* ordered HgSe0.75Te0.25 (Pmm2): DFT-PBEsol formation energy -0.19 eV/atom
* CdBeZn2O4 (I-42m): DFT-PBEsol calculated band gap 1.04 eV
* ordered Mg0.5Hg0.5Te (I-42d), under an applied pressure of 2 GPa: DFT-HSE06 calculated smallest direct gap 1.759 eV
* Ba2SrCaAu (P4/mmm): DFT-HSE06 density of states within about 0.2 eV of the Fermi level 0.828 states/eV per atom
* HfNbPd4 (Pmmm): DFT-r2SCAN volume 16.4 Å³/atom
* Nb2VMoC4 (R3m): r²SCAN+SOC calculated band gap 0.00 eV
* MgHg2S3 (Cc): DFT-HSE06 calculated band gap 1.60 eV
* Cr6O (P-31m): BLYP volume 11.4 Å³/atom
* Cs4Na4Po3Te (I4mm): DFT-HSE06 formation energy -1.06 eV/atom
* Ti3Rh (Pm-3n): r²SCAN+D3(BJ)-ATM volume 15.5 Å³/atom
* Zr2AlN3 (Immm): DFT-HSE06 calculated band gap 0.00 eV
* Ti3WPd2 (Cmmm), under an applied pressure of 4.5 GPa: EAM (force field) (remark: doubtful: it relaxed to a cell whose proportions differ from the given one's by over 8%; without LO-TO splitting) highest zone-center phonon frequency 271 cm-1